Computed values

crystal & symmetry & functional & result \\
\hline
SrRhInSn & R3m & r2SCAN & ε$_{2}$ at 3 eV excluding the intraband (Drude) term 6.0; ε$_{2}$ at 5 eV excluding the intraband (Drude) term 5.8 \\
Cu$_{5}$Zn$_{2}$Al & I4/mmm & r2SCAN & compression modulus 143 GPa \\
PbYbF$_{5}$ & C2/c & r2SCAN & energy above the convex hull 0.0 meV per atom; E$_{coh}$ 4.79 eV per atom; density ρ 8.22 g/cm^3; ΔH$_{f}$ (incl. SOC) -3.433 eV per atom \\
Ni$_{2}$AuSe$_{4}$ & P$\bar{1}$ & r2SCAN & mean atomic volume 21.8 A^3/atom \\
Y$_{2}$Ni$_{2}$Sn$_{3}$ & Cmcm & r2SCAN & ε$_{2}$ at 0.5 eV excluding the intraband (Drude) term 35; ε$_{2}$ at 0.75 eV excluding the intraband (Drude) term 30; ε$_{2}$ at 1 eV excluding the intraband (Drude) term 27; ε$_{2}$ at 1.25 eV excluding the intraband (Drude) term 24; ε$_{2}$ at 1.5 eV excluding the intraband (Drude) term 25; ε$_{2}$ at 2 eV excluding the intraband (Drude) term 18 \\
CdZnO2 & Cmc21 & r2SCAN & Cd 4d orbital occupancy per atom 9.9; DOS-weighted average of E − E$_{VBM}$ over occupied Cd 4d states -7.08 eV; Zn 3d orbital occupancy per atom 9.9; DOS-weighted average of E − E$_{VBM}$ over occupied Zn 3d states -4.61 eV; O 2p orbital occupancy per atom 5.3; DOS-weighted average of E − E$_{VBM}$ over occupied O 2p states -2.60 eV \\
NiInZrSe$_{3}$ & Cmcm & r2SCAN & Ni 3d orbital occupancy per atom 8.8; Ni 3d-band center vs. E$_{F}$ (occupied states) -1.94 eV; In 5s orbital occupancy per atom 1.8; In 5s-band center vs. E$_{F}$ (occupied states) -3.65 eV; In 5p orbital occupancy per atom 1.0; Zr 4d orbital occupancy per atom 2.9 \\
AgAu6Al2 & Amm2 & r2SCAN & elastic tensor component C$_{11}$ 146 GPa; elastic tensor component C$_{12}$ 78.7 GPa; elastic tensor component C$_{13}$ 88.8 GPa; elastic tensor component C$_{22}$ 101 GPa; elastic tensor component C$_{23}$ 85.5 GPa; elastic tensor component C$_{33}$ 150 GPa \\